Simulation summary

r2SCAN+rVV10 predicts that a manganese-for-cadmium substitution (MnCd) in wurtzite CdSe has a net atomic charge of Mn from Bader analysis, defect charge state 0 of 1.14 e.
r2SCAN meta-GGA predicts that a manganese-for-titanium substitution (MnTi) in rhombohedral TiBaO₃ (remark: this charge state isn't settled) has a net atomic charge of Mn from Bader analysis, defect charge state +3 of 2.07 e.
r2SCAN+rVV10 gives a top Mn atom (originally bonded to 5 Cl) carrying 2 OCH3 (the surface has 2 Cl fewer) on (101̄4) surface of MnCl₂ (1.58 nm^2 surface supercell) a q_Bader(Mn) of 1.46 e, a total Bader charge on the ligands of -1.42 e, an outward displacement Δz of the manganese atom of -0.03 Å, a length of the shortest bond between Mn and a surface atom of 2.48 Å and a N_b(Mn–surface), remaining of 3.